Calculated properties

1. MgH₂ (100) (P4₂/mnm)/CdSe (110) (F-43m) interface: r2SCAN+rVV10 work of separation 0.602 J m-2, minimum atom–atom distance between film and substrate 1.91 Å, interface dipole -0.521 eV
2. β-Al0.25Ga1.75O3/β-Ga2O3 on β-Al0.75In0.5Ga0.75O3(010): a dielectric-dependent hybrid + spin-orbit coupling conduction-band edge of β-Ga₂O₃ above that of β-Al₀.₂₅Ga₁.₇₅O₃ -0.223 eV, calculated energy gap of β-Al₀.₂₅Ga₁.₇₅O₃ 5.06 eV, calculated energy gap of β-Ga₂O₃ 4.87 eV
3. Ir (111) on a MgO (001) (rock salt structure) substrate: r2SCAN+rVV10 with HSE06 band edges n-type SBH 4.20 eV
4. RhTe (10-11) (P6₃/mmc)/Ag₂ZnSiS₄ (010) (Pc) interface: r2SCAN+rVV10 minimum atom–atom distance between film and substrate 2.33 Å, interface dipole -0.615 eV
5. CsHgF₃ (100) (Pm-3m)/GaSe (0001) (P6₃/mmc) interface: r2SCAN+rVV10 with HSE06 band edges valence-band edge of CsHgF₃ above that of GaSe -0.760 eV, conduction-band edge of CsHgF₃ above that of GaSe -0.223 eV
6. I-42m Cu2HgSiTe4(001) on Fd-3m Si(100): r2SCAN+rVV10 minimum atom–atom distance between film and substrate 2.29 Å, interface dipole -0.443 eV
7. YOF (0001) (R-3m)/MoSe₂ (0001) (P6₃/mmc) interface, fit 2: r2SCAN+rVV10 work of separation 0.279 J m-2, minimum atom–atom distance between film and substrate 3.01 Å, interface dipole 0.0363 eV
8. TaIr₃ (110) (Pm-3m)/GdScO₃ (100) (Pnma) interface: r2SCAN+rVV10 minimum atom–atom distance between film and substrate 1.94 Å, interface dipole 0.698 eV
9. Au (100) (Fm-3m)/Ti₃Al (0001) (P6₃/mmc) interface, fit 3: r2SCAN+rVV10 work of separation 3.92 J m-2, minimum atom–atom distance between film and substrate 2.55 Å, Φ(Au) − Φ(Ti₃Al) 0.759 eV
10. SrS (100) (Fm-3m)/ZrS₃ (001) (P2₁/m) interface: r2SCAN+rVV10 work of separation 0.321 J m-2, minimum atom–atom distance between film and substrate 3.29 Å, interface dipole -0.288 eV
11. tetragonal ZnBaAsF [P4/nmm, #129]: HSE06 calculated band gap 1.01 eV
12. F-43m CdTe(110) on P212121 Rb2S5(001): r2SCAN+rVV10 work of separation 0.222 J m-2, minimum atom–atom distance between film and substrate 2.74 Å, interface dipole 0.845 eV
13. Pt (111) (Fm-3m)/Na (111) (Im-3m) interface, fit 4: r2SCAN+rVV10 work of separation 2.19 J m-2, minimum atom–atom distance between film and substrate 2.69 Å, Φ(Pt) − Φ(Na) 3.12 eV
14. Ar (100) (Fm-3m)/InPO₄ (011) (Cmcm) interface: r2SCAN+rVV10 work of separation 0.173 J m-2, minimum atom–atom distance between film and substrate 3.05 Å, interface dipole -0.620 eV
15. Hf₂S (0001) (P6₃/mmc)/VFeSb (110) (F-43m) interface: r2SCAN+rVV10 (remark: this method failed a lab check: work of separation) work of separation 4.02 J m-2
16. V₃Ti gate on HfO₂: r2SCAN with HSE06 band edges (remark: a learned potential made the glass; doubtful) p-type SBH 4.28 eV
17. Al₅C₃N (0001) (P6₃/mmc)/GeSe (100) (Pnma) interface: r2SCAN+rVV10 work of separation 0.572 J m-2, minimum atom–atom distance between film and substrate 2.79 Å, interface dipole -0.0563 eV
18. LaTaO₄ (001) (P2₁/c)/AlN (11-20) (P6₃mc) interface: r2SCAN+rVV10 work of separation 1.61 J m-2, minimum atom–atom distance between film and substrate 1.77 Å, interface dipole -0.901 eV
19. Fm-3m Pd(111) on R-3m Ba2PCl(0001): r2SCAN+rVV10 (remark: this method failed a lab check: work of separation) work of separation 0.846 J m-2
20. Si₃N₄ (10-10) (P6₃/m)/AlInP₂ (100) (P-4m2) [zincblende (110)] interface: r2SCAN+rVV10 work of separation 1.94 J m-2, minimum atom–atom distance between film and substrate 1.76 Å, interface dipole 1.51 eV
21. R-3m NaErS2(0001) on F-43m GaAs(111)B, fit 3: r2SCAN+rVV10 work of separation 0.801 J m-2, minimum atom–atom distance between film and substrate 2.29 Å, interface dipole -2.69 eV
22. monoclinic BT2 (BaTi₂O₅) [C2, #5]: r2SCAN shear elastic modulus 70 GPa, modulus of elasticity 180 GPa
23. P63/mmc Mg(10-10) on Pbcn W2C(111), fit 3: r2SCAN+rVV10 work of separation 3.01 J m-2, minimum atom–atom distance between film and substrate 2.20 Å, Φ(Mg) − Φ(W₂C) -0.841 eV
24. Sr (001) on a V-terminated V₂AlC (0001) (211 MAX structure) substrate: r2SCAN+rVV10 work of separation 1.87 J m-2, work of adhesion W_ad (at most 2γ_metal) 0.837 J m-2, Young's contact angle 0 deg, interlayer distance at the interface 2.86 Å